{"compound": "trigonal CGeSi₆", "space_group": "No. 156", "system": "(112̄0) facet, 7.4 Å film", "method": "PBEsol", "electron affinity [eV]": 4.35}
{"compound": "monoclinic InGaO₃", "space_group": "No. 12", "system": "(100) facet, 6.3 Å film", "method": "LDA", "electron affinity [eV]": 5.18}
{"compound": "B2PN", "system": "sheet", "method": "LDA", "electron affinity [eV]": 3.42}
{"compound": "A-type lanthanum sesquioxide", "system": "(0001) facet, 6.0 Å film", "method": "PBEsol", "electron affinity [eV]": 1.69, "measured": "La2O3 (P-3m1): electron affinity 1.9 eV"}
{"compound": "tetragonal zirconium(IV) oxide (ZrO₂)", "space_group": "No. 137", "system": "(100) facet, 3.6 Å film", "method": "PBE", "electron affinity [eV]": 2.67, "measured": "ZrO2 (phase not stated): electron affinity 2.07 eV"}
{"compound": "rhombohedral SnCdSSe", "space_group": "No. 160", "system": "nanosheet, 1 layer", "method": "rVV10", "remark": "doubtful", "electron affinity [eV]": 4.68}
{"compound": "hexagonal Na3Sb", "space_group": "P63/mmc", "system": "(0001) surface, 19.1 Å film", "method": "PBEsol", "electron affinity [eV]": 2.30, "measured": "Na3Sb (hexagonal, P63/mmc): electron affinity 2.5 eV (n-type)"}
{"compound": "rhombohedral ZnHgTe₂", "space_group": "No. 160", "system": "(112̄0) facet, 6.8 Å film", "method": "PBE", "electron affinity [eV]": 4.08}